{"compound": "Hf7Nb2N9", "space_group": "Fm-3m", "method": "r2SCAN", "density ρ [g/cm3]": 12.62, "energy relative to the most stable decomposition products [meV atom⁻¹]": 61, "atomisation energy per atom [eV per atom]": 7.36, "N(EF) [per eV per atom]": 0.32}
{"compound": "Hf4In2AlN2", "space_group": "P63/mmc", "method": "r²SCAN+rVV10", "net magnetic moment μ [μ_B/atom]": 0.00}
{"compound": "Mo2ULi2O10", "space_group": "P-1", "method": "HSE06", "calculated bandgap energy [eV]": 4.62}
{"compound": "ScZn4Mg11S16", "space_group": "I4/mmm", "method": "PBEsol", "bulk modulus K [GPa]": 82}
{"compound": "Sr4Ta4O13(O2)", "space_group": "Cm", "method": "r²SCAN+rVV10", "bulk modulus K [GPa]": 121}
{"compound": "AlLiC (331)", "space_group": "F-43m", "method": "r2SCAN", "remark": "may be polar", "surface energy [J/m2]": 1.70}
{"compound": "Ba2(SO4)2·H2O", "space_group": "P21", "method": "r2SCAN", "E_f [eV per atom]": -2.14}
{"compound": "chalcopyrite beryllium silicon nitride", "method": "r²SCAN, without spin-orbit coupling, over all directions", "me* [m_0]": 0.36}
{"compound": "Pd3Ir5Mn4", "space_group": "P4mm", "method": "r2SCAN", "E_f [eV per atom]": -0.32}
{"compound": "ScGdRb2O4", "space_group": "Pbcn", "method": "r²SCAN+rVV10", "E_f [eV per atom]": -2.95}
{"compound": "Ga2Fe3Mn3", "space_group": "Pmmm", "method": "r2SCAN", "modulus of rigidity (G) [GPa]": 64, "Young's modulus (Y) [GPa]": 163}
{"compound": "yttrium orthoaluminate (YAlO3)", "space_group": "R-3c", "method": "HSE06", "calculated smallest direct gap [eV]": 6.79}